Calculated properties

AuCo4Ta (F-43m) by vdW-DF-C09 -> electronic density of states near the Fermi level (within about 0.2 eV) 1.478 states/eV per atom, spin polarization around the Fermi energy -59.57 %, maximum site-projected spin moment 0.724 μ_B
CuPtBa2 (R3m), under biaxial strain of -2.25% in the (0001) plane, other dimensions fixed by r2SCAN+SOC -> electronic density of states near the Fermi level (within about 0.2 eV) 0.911 states/eV per atom, average band velocity magnitude at EF 2.969 10⁵ m/s, ΔE vs. the undeformed cell 9.760 meV atom⁻¹, direction-averaged in-plane stress σip (positive for tension) -1.888 GPa
Al6NiCoPt2 (Pm), +1.5% biaxial strain parallel to (001) by r2SCAN-L -> electronic density of states near the Fermi level (within about 0.2 eV) 0.320 states/eV per atom
MnAs2O6 (P-31m), lattice parameters set to MnSb2O6 values by GGA-PBEsol -> electronic density of states near the Fermi level (within about 0.2 eV) 0.110 states/eV per atom, spin polarization around the Fermi energy 96.00 %, maximum site-projected spin moment 4.511 μ_B
CuCr5 (P4/mmm) by GGA-PBEsol -> electronic density of states near the Fermi level (within about 0.2 eV) 0.961 states/eV per atom, G_VRH 94.70 GPa, aggregate Young's modulus Y (VRH) 252.4 GPa, C11 401.0 GPa, C12 169.1 GPa, C13 208.5 GPa
A15 V3Ge (Pm-3n) by r²SCAN -> electronic density of states near the Fermi level (within about 0.2 eV) 1.407 states/eV per atom
Sr2NiAu (P63/mmc) by r²SCAN -> electronic density of states near the Fermi level (within about 0.2 eV) 0.734 states/eV per atom, G_VRH 10.35 GPa, aggregate Young's modulus Y (VRH) 27.66 GPa, C11 64.33 GPa, C12 35.13 GPa, C13 11.28 GPa
PdSe (palladium(II) selenide) (P63/mmc) by vdW-DF3-opt2 -> electronic density of states near the Fermi level (within about 0.2 eV) 0.493 states/eV per atom, energy difference ΔE with respect to the R-3m phase -54.18 meV atom⁻¹
Ba2Cu2PAs (P-6m2), +3% biaxial strain in the (10-10) plane by GGA-PBEsol -> electronic density of states near the Fermi level (within about 0.2 eV) 0.199 states/eV per atom, ΔE vs. the undeformed cell 14.91 meV atom⁻¹, direction-averaged in-plane stress σip (positive for tension) 3.384 GPa
Si7C (Pm), under biaxial strain of +3% in the (100) plane, other dimensions fixed by rSCAN -> electronic density of states near the Fermi level (within about 0.2 eV) 0.048 states/eV per atom
Co4IrTi (F-43m), +1.2% strain applied along the [001] axis by r²SCAN (remark: doubtful) -> electronic density of states near the Fermi level (within about 0.2 eV) 0.741 states/eV per atom, spin polarization around the Fermi energy -29.53 %, maximum site-projected spin moment 1.919 μ_B
Ni4PdCo2Ru (P-4m2) by GGA-PBEsol -> electronic density of states near the Fermi level (within about 0.2 eV) 1.539 states/eV per atom, spin polarization around the Fermi energy -25.36 %, maximum site-projected spin moment 1.408 μ_B, MAE per atom (> 0 for easy axis) -0.058 meV atom⁻¹, MAE per unit volume (positive for easy-axis anisotropy) -0.827 MJ/m³, orbital moment of the most magnetic element 0.067 μ_B